r2SCAN+rVV10 predicts that one H2O molecule in SiO2 (amorphous, low density) (at one cell's bottleneck, centred 3.12 Å from the nearest atom of the undisturbed glass, closest contact H to O 2.25 Å) (remark: the glass is a bond-switching model; a lower path may be missing) has a hop length d over the migration barrier of 3.6 Å, a largest net host-atom displacement for the hop across the barrier of 0.1 Å, a diffusion barrier of that individual hop from its less stable site, with coarser settings of 0.08 eV and a barrier height of that single hop above the lower of its two minima, at coarser numerical settings of 0.08 eV.
HSE06 on r2SCAN geometries gives an O atom (bonded to 1 In, 1 Ga and 2 Zn; 3.01 Å from the defect) at an O vacancy (charge +2; the missing O was bonded to 1 In, 1 Ga and 1 Zn; nearest metals Ga at 2.3 Å, In at 2.5 Å, Zn at 2.7 Å, Ga at 2.7 Å and Ga at 3.2 Å) in amorphous-phase InGaZnO4 (remark: such values missed their lab check; a learned potential made the glass) a ¹⁷O C_Q of -3.32 MHz.